Computed values

CaFeO2 (P-421m) by r2SCAN+U → u_rms,∥c(Ca, 298 K) 0.084 angstrom, rms vibrational amplitude of calcium in a direction perpendicular to c at 298 K 0.081 angstrom, u_rms,∥c(Fe, 298 K) 0.094 angstrom, rms vibrational amplitude of iron in a direction perpendicular to c at 298 K 0.066 angstrom, u_rms,∥c(O, 298 K) 0.106 angstrom, rms vibrational amplitude of oxygen in a direction perpendicular to c at 298 K 0.075 angstrom
rhombohedral Ba3LaBiS6 (R-3c, no. 167) by r2SCAN+rVV10 → u_rms,∥c(S, 298 K) 0.103 angstrom, rms vibrational amplitude of sulfur in a direction perpendicular to c at 298 K 0.110 angstrom
BaNi2Ge (Pmmn) by r2SCAN → Ge a-axis RMS displacement at 298 K 0.076 angstrom, √⟨u_b²⟩ of Ge at 298 K 0.087 angstrom, u_rms,∥c(Ge, 298 K) 0.121 angstrom
PrIr2Ge2 (P4/nmm) by r2SCAN → u_rms,∥c(Pr, 298 K) 0.077 angstrom, rms vibrational amplitude of praseodymium in a direction perpendicular to c at 298 K 0.081 angstrom, u_rms,∥c(Ir, 298 K) 0.070 angstrom, rms vibrational amplitude of iridium in a direction perpendicular to c at 298 K 0.073 angstrom, u_rms,∥c(Ge, 298 K) 0.077 angstrom, rms vibrational amplitude of germanium in a direction perpendicular to c at 298 K 0.075 angstrom
orthorhombic Ba4PdTi2O10 (Cmce, no. 64) by r2SCAN → Ba a-axis RMS displacement at 298 K 0.083 angstrom, √⟨u_b²⟩ of Ba at 298 K 0.079 angstrom, u_rms,∥c(Ba, 298 K) 0.104 angstrom, Pd a-axis RMS displacement at 298 K 0.061 angstrom, √⟨u_b²⟩ of Pd at 298 K 0.068 angstrom, u_rms,∥c(Pd, 298 K) 0.061 angstrom
K2SbB3O8 (P21/c) by r2SCAN → B a-axis RMS displacement at 298 K 0.076 angstrom, √⟨u_b²⟩ of B at 298 K 0.081 angstrom, u_rms,∥c(B, 298 K) 0.088 angstrom, O a-axis RMS displacement at 298 K 0.090 angstrom, √⟨u_b²⟩ of O at 298 K 0.100 angstrom, u_rms,∥c(O, 298 K) 0.113 angstrom
rhombohedral MgCoFe4O8 (R3m, no. 160) by r2SCAN+U → u_rms,∥c(Mg, 298 K) 0.063 angstrom, rms vibrational amplitude of magnesium in a direction perpendicular to c at 298 K 0.074 angstrom, u_rms,∥c(Co, 298 K) 0.069 angstrom, rms vibrational amplitude of cobalt in a direction perpendicular to c at 298 K 0.068 angstrom, u_rms,∥c(Fe, 298 K) 0.069 angstrom, rms vibrational amplitude of iron in a direction perpendicular to c at 298 K 0.064 angstrom
monoclinic C4H8MnN2O6 (C2/c, no. 15) by r2SCAN+U+rVV10 → Mn a-axis RMS displacement at 298 K 0.153 angstrom, √⟨u_b²⟩ of Mn at 298 K 0.115 angstrom, u_rms,∥c(Mn, 298 K) 0.132 angstrom, C a-axis RMS displacement at 298 K 0.185 angstrom, √⟨u_b²⟩ of C at 298 K 0.138 angstrom, u_rms,∥c(C, 298 K) 0.172 angstrom
Ba2ScHO3 (I4mm) by r2SCAN → u_rms,∥c(H, 298 K) 0.151 angstrom, rms vibrational amplitude of hydrogen in a direction perpendicular to c at 298 K 0.180 angstrom
triclinic Na2Ni(SeO4)2·2H2O (P-1, no. 2) by r2SCAN+U → Na a-axis RMS displacement at 298 K 0.125 angstrom, √⟨u_b²⟩ of Na at 298 K 0.130 angstrom, u_rms,∥c(Na, 298 K) 0.163 angstrom, Ni a-axis RMS displacement at 298 K 0.087 angstrom, √⟨u_b²⟩ of Ni at 298 K 0.093 angstrom, u_rms,∥c(Ni, 298 K) 0.090 angstrom
MgIn4SnS8 (R3m) by r2SCAN → u_rms,∥c(Mg, 298 K) 0.118 angstrom, rms vibrational amplitude of magnesium in a direction perpendicular to c at 298 K 0.108 angstrom, u_rms,∥c(In, 298 K) 0.129 angstrom, rms vibrational amplitude of indium in a direction perpendicular to c at 298 K 0.107 angstrom, u_rms,∥c(Sn, 298 K) 0.105 angstrom, rms vibrational amplitude of tin in a direction perpendicular to c at 298 K 0.133 angstrom
hexagonal Nd3CuGeS7 (P6_3, no. 173) by r2SCAN → u_rms,∥c(Nd, 298 K) 0.089 angstrom, rms vibrational amplitude of neodymium in a direction perpendicular to c at 298 K 0.082 angstrom, u_rms,∥c(Cu, 298 K) 0.135 angstrom, rms vibrational amplitude of copper in a direction perpendicular to c at 298 K 0.091 angstrom, u_rms,∥c(Ge, 298 K) 0.075 angstrom, rms vibrational amplitude of germanium in a direction perpendicular to c at 298 K 0.086 angstrom
tetragonal Mg2ZnMnO4 (I-42m, no. 121) by r2SCAN+U → u_rms,∥c(Mg, 298 K) 0.081 angstrom, rms vibrational amplitude of magnesium in a direction perpendicular to c at 298 K 0.079 angstrom, u_rms,∥c(Zn, 298 K) 0.080 angstrom, rms vibrational amplitude of zinc in a direction perpendicular to c at 298 K 0.084 angstrom, u_rms,∥c(Mn, 298 K) 0.084 angstrom, rms vibrational amplitude of manganese in a direction perpendicular to c at 298 K 0.085 angstrom
monoclinic Sr2Cu(OH)6 (P2_1/c, no. 14) by r2SCAN → Sr a-axis RMS displacement at 298 K 0.096 angstrom, √⟨u_b²⟩ of Sr at 298 K 0.086 angstrom, u_rms,∥c(Sr, 298 K) 0.094 angstrom, Cu a-axis RMS displacement at 298 K 0.098 angstrom, √⟨u_b²⟩ of Cu at 298 K 0.088 angstrom, u_rms,∥c(Cu, 298 K) 0.086 angstrom
monoclinic Sr2YPtO6 (P2_1/c, no. 14) by r2SCAN → Pt a-axis RMS displacement at 298 K 0.052 angstrom, √⟨u_b²⟩ of Pt at 298 K 0.053 angstrom, u_rms,∥c(Pt, 298 K) 0.052 angstrom, O a-axis RMS displacement at 298 K 0.090 angstrom, √⟨u_b²⟩ of O at 298 K 0.093 angstrom, u_rms,∥c(O, 298 K) 0.091 angstrom
orthorhombic CuGaTeSe (I2_12_12_1, no. 24) by r2SCAN+rVV10 → Cu a-axis RMS displacement at 298 K 0.131 angstrom, √⟨u_b²⟩ of Cu at 298 K 0.127 angstrom, u_rms,∥c(Cu, 298 K) 0.125 angstrom, Ga a-axis RMS displacement at 298 K 0.105 angstrom, √⟨u_b²⟩ of Ga at 298 K 0.107 angstrom, u_rms,∥c(Ga, 298 K) 0.102 angstrom
monoclinic TlGaI4 (P2_1/c, no. 14) by r2SCAN+rVV10 → I a-axis RMS displacement at 298 K 0.223 angstrom, √⟨u_b²⟩ of I at 298 K 0.198 angstrom, u_rms,∥c(I, 298 K) 0.198 angstrom
monoclinic AgInTeS (Cc, no. 9) by r2SCAN+rVV10 → Te a-axis RMS displacement at 298 K 0.134 angstrom, √⟨u_b²⟩ of Te at 298 K 0.132 angstrom, u_rms,∥c(Te, 298 K) 0.153 angstrom, S a-axis RMS displacement at 298 K 0.136 angstrom, √⟨u_b²⟩ of S at 298 K 0.135 angstrom, u_rms,∥c(S, 298 K) 0.129 angstrom
Mg14CdZnO16 (P4/mmm) by r2SCAN → u_rms,∥c(O, 298 K) 0.066 angstrom, rms vibrational amplitude of oxygen in a direction perpendicular to c at 298 K 0.066 angstrom
tetragonal AgCuCdSiSe4 (I-4, no. 82) by r2SCAN → u_rms,∥c(Ag, 298 K) 0.187 angstrom, rms vibrational amplitude of silver in a direction perpendicular to c at 298 K 0.169 angstrom, u_rms,∥c(Cu, 298 K) 0.145 angstrom, rms vibrational amplitude of copper in a direction perpendicular to c at 298 K 0.153 angstrom, u_rms,∥c(Cd, 298 K) 0.154 angstrom, rms vibrational amplitude of cadmium in a direction perpendicular to c at 298 K 0.136 angstrom
MnPt5 (Cmmm) by r2SCAN → Mn a-axis RMS displacement at 298 K 0.070 angstrom, √⟨u_b²⟩ of Mn at 298 K 0.073 angstrom, u_rms,∥c(Mn, 298 K) 0.074 angstrom, Pt a-axis RMS displacement at 298 K 0.065 angstrom, √⟨u_b²⟩ of Pt at 298 K 0.064 angstrom, u_rms,∥c(Pt, 298 K) 0.064 angstrom
rhombohedral GaCrV3Se8 (R3m, no. 160) by r2SCAN → u_rms,∥c(Se, 298 K) 0.087 angstrom, rms vibrational amplitude of selenium in a direction perpendicular to c at 298 K 0.087 angstrom